| formula | space group | system | functional | remark | result |
|---|---|---|---|---|---|
| neutral Fe atom interacting with a neutral Hg atom in vacuum | - | energetically most favorable electronic state identified | scalar-relativistic r²SCAN | - | HOMO level at 0.8 Å separation -4.81 eV; HOMO level at 0.9 Å separation -4.73 eV; HOMO level at 1 Å separation -4.60 eV; HOMO level at 1.1 Å separation -4.84 eV; HOMO level at 1.2 Å separation -4.49 eV; HOMO level at 1.3 Å separation -3.95 eV |
| H-type MoS2/WS2 heterobilayer with AbA/CbC stacking (bottom/top) | - | site letters run upward, anions uppercase, layers constrained to equal in-plane lattice constants, doped between two symmetric gate electrodes, Fermi statistics at 300 K, nuclei fixed | r²SCAN+rVV10 | not checked against measurements | n_1/n_tot (layers numbered from the bottom) at electron doping n_tot = 0.3×10¹³ cm⁻² 1; n_2/n_tot (layers numbered from the bottom) at electron doping n_tot = 0.3×10¹³ cm⁻² 0.00; n_1/n_tot (layers numbered from the bottom) at electron doping n_tot = 1×10¹³ cm⁻² 1; n_2/n_tot (layers numbered from the bottom) at electron doping n_tot = 1×10¹³ cm⁻² 0.00; n_1/n_tot (layers numbered from the bottom) at electron doping n_tot = 3×10¹³ cm⁻² 0.93; n_2/n_tot (layers numbered from the bottom) at electron doping n_tot = 3×10¹³ cm⁻² 0.07 |
| PtHg2 | P4/mmm | r2SCAN structure | r²SCAN | the lattice has imaginary phonons at 295 K in one or more functionals | average Fermi velocity 11.5 ×10⁵ m/s |
| gaseous Ru(PF3)3 | - | name: tris(trifluorophosphine)ruthenium | binary-encounter-Bethe (BEB) theory on Hartree-Fock orbitals with an ωB97M-V threshold | not checked against measurements; Hartree-Fock's electronic state may differ from DFT's; a ground state's spin is unsure | electron-impact TICS at 70 eV 18.5 Å²; electron-impact TICS at 100 eV 19.7 Å²; electron-impact TICS at 200 eV 17.8 Å²; electron-impact TICS at 500 eV 11.6 Å²; electron-impact TICS at 1000 eV 7.39 Å² |
| random zinc-blende Ga0.25Al0.75As alloy | - | - | r²SCAN | - | a-axis lattice constant 5.678 angstrom; average Al-As nearest-neighbor distance 2.458 angstrom; average As-Ga nearest-neighbor distance 2.459 angstrom |
| amorphous InGaZnO4 with 6.9 OH per nm² | - | etch step HF(g) → F (on 1 In) + H (on 1 O) (HF splitting its H-F bond, starting over Zn and O), 1.16 nm² cell | ωB97M-V//r²SCAN+rVV10 | not checked against measurements; one patch of a glass that a learned potential made; the surface is metastable, as it has a lower form | ΔE‡ relative to the adsorbed state 0.22 eV; E_TS relative to the separated reactants -0.53 eV; barrier height for the reverse reaction 0.19 eV |
| clean TiN(100) surface | - | MoO2Br2 adsorbed on a full inhibitor layer of acetylacetone (enol) (bound by Hacac → C5H7O2* + ½ H2; 3.4 per nm²), 1.78 nm² periodic slab model | transition-state theory on optB88-vdW//r²SCAN+rVV10 | not checked against measurements; its electronic state is in doubt; the adsorbed precursor is ionized, so this holds only at about one per cell; with estimated vibrations | activation energy for molecular desorption from the Arrhenius equation at 400 °C 0.97 eV; lg(k_des/s⁻¹), molecular desorption, T = 250 °C 7.6; lg(k_des/s⁻¹), molecular desorption, T = 400 °C 9.7; lg(k_des/s⁻¹), molecular desorption, T = 550 °C 11.0 |
| Si(111), with one H on each top Si atom | - | etch step (*Si)SiF3 + F(g) → *Si• + SiF4(g) (F• breaking the last Si-Si back bond; once the site has reacted with 2 HF), 1.15 nm² cell | r²SCAN+rVV10 | this method missed its lab check on barriers; no saddle was found; semilocal DFT tends to lower or remove radicals' barriers | E_a from the initial state of the path 0.00 eV |
| a free-standing (-111) film of 8 cation layers cut from monoclinic (P21/c) HfO2 | - | with 4 H2O taken up on each face per 44 Å² cell | LDA on r²SCAN+rVV10 geometries | not checked against measurements | formation energy relative to monoclinic P21/c bulk and gas-phase H2O at 0 K -144.5 meV per cation |
| sapphire (aluminum oxide) | - | As_{O} | HSE | an unsure finite-size correction; the host's gap may be too narrow; not checked against measurements | transition level (+5/+3) above E_v 2.62 eV; transition level (+5/+3) below E_c 5.49 eV |
| missing O atom near the interface of amorphous Al2O3 with amorphous InGa3Zn2O8 | - | at a depth of 1.2 Å in amorphous Al2O3 from interface 1, with 2 Al and 1 Ga nearest neighbors | TASK | one site in one model; a metastable level in HSE06; includes a wider rearrangement of the stack; not converged with the cell's size; the same calculation in HSE06 missed its lab check | (+1/0) charge transition level above the a-InGa3Zn2O8 VBM 1.98 eV |
| atomic F on the Pt(111) surface | - | 2.1 F atoms/nm², most stable site | RPBE on rescaled rev-vdW-DF2 geometries | the same calculation in rev-vdW-DF2 missed its lab check on pure metals | adsorption energy (F taken from gaseous HF minus ½ H2, negative if exothermic) 0.89 eV |
| isolated Cu adatom on Mo(110) whose top layer contains Bi at a fraction of 1/4 | - | - | transition-state theory on RPBE with r²SCAN+rVV10's prefactor | not checked against measurements; the added element's arrangement is assumed; the prefactor is assumed, and may be tenfold off | exchange rate per path with a surface atom at 25 °C 1.5e-06 s⁻¹; exchange rate per path with a surface atom at 100 °C 0.0089 s⁻¹; exchange rate per path with a surface atom at 250 °C 180 s⁻¹; exchange rate per path with a surface atom at 400 °C 43000 s⁻¹ |
| a free-standing (110) film of 6 cation layers cut from tetragonal (P42/nmc) Hf0.5Zr0.5O2 | - | indexed on a 3.6 × 3.6 × 5.2 Å cell, Hf and Zr in alternate planes, at +3% biaxial strain, bare, held to its symmetry | r²SCAN on r²SCAN+rVV10 geometries | not checked against measurements | bulk energy change from the unstrained monoclinic (P21/c) phase to the parent crystal at the slab's strain 171.9 meV per cation |
| amorphous SiO2 with 4.1 OH per nm² | - | etch step (*O)2Si(OH)2 + H2O(g) + NH3(g) → (*O)Si(OH)3 + *OH + NH3(g) (H2O breaking the Si-O back bond, with NH3 as the proton's relay; once the site has reacted with 1 H2O), at the Si that starts bonded to O at 1.61, O at 1.63, O at 1.63 and O at 1.63 Å, whose 1.63 Å bond breaks, 1.45 nm² cell | r²SCAN+rVV10 | not checked against measurements; one patch of a glass that a learned potential made; one site of one small amorphous model; the surface is metastable, as it has a lower form | total binding energy of the two coadsorbed reactants relative to the free molecules and surface (negative if bound) -1.63 eV; reaction energy from separated reactants to separated products -0.25 eV; energy of reaction for the most favourable site examined, with reactants and products at infinite separation -0.39 eV; energy of the adsorbed products relative to the separated reactants -0.84 eV; E_des of the gaseous product 0.59 eV |
| pristine Cu2O(111) | - | ordered monolayer of C6H6O (R-OH → RO* + H*, R = phenyl, H* on a surface anion), packing density 4.84 molecules/nm², 3 per supercell | optB88-vdW on rev-vdW-DF2 geometries | not checked against measurements; a non-stoichiometric surface may be more stable; not every molecule is bonded to the surface; protons moved, so the layer isn't quite the equation's product; includes a rearrangement of the surface | SAM formation energy per molecule vs the unfunctionalized surface and gas-phase precursor (negative if exothermic) -1.40 eV |